r²SCAN predicts that SrLaGe3 in I-42d has a crystal density of 5.41 g/cm^3, a formation energy ΔE_cp relative to the most competing phases of 21 meV/atom, a cohesive energy per atom of 4.21 eV/atom and a DOS(E_F) of 0.31 per eV per atom.
r²SCAN+rVV10 predicts that Mn2InCrS6 in C2/c has a crystal density of 3.92 g/cm^3, a cohesive energy per atom of 4.06 eV/atom and a DOS(E_F) of 0.249 per eV per atom.
r²SCAN predicts that Mn5ZnN2 in Cmmm has a crystal density of 6.39 g/cm^3, a formation energy ΔE_cp relative to the most competing phases of 10 meV/atom, a cohesive energy per atom of 3.81 eV/atom and a DOS(E_F) of 0.46 per eV per atom.
r²SCAN gives CuCdO2 in I4_1/amd a crystal density of 7.33 g/cm^3, a formation energy ΔE_cp relative to the most competing phases of 89 meV/atom and a cohesive energy per atom of 3.59 eV/atom.
r²SCAN+rVV10 gives RuBi3 in Pnma a crystal density of 11.06 g/cm^3, a cohesive energy per atom of 3.53 eV/atom and a DOS(E_F) of 0.418 per eV per atom.
r²SCAN gives Mn2Cu in I4/mmm a crystal density of 7.18 g/cm^3, a formation energy ΔE_cp relative to the most competing phases of -78 meV/atom, a cohesive energy per atom of 3.57 eV/atom and a DOS(E_F) of 0.26 per eV per atom.
r²SCAN gives Al4GeC2 in Pnma a crystal density of 3.21 g/cm^3, a formation energy ΔE_cp relative to the most competing phases of 42 meV/atom and a cohesive energy per atom of 4.89 eV/atom.
r²SCAN gives Fe5B2Sb in I4/mcm a crystal density of 7.55 g/cm^3, a formation energy ΔE_cp relative to the most competing phases of 164 meV/atom, a cohesive energy per atom of 4.80 eV/atom and a DOS(E_F) of 0.41 per eV per atom.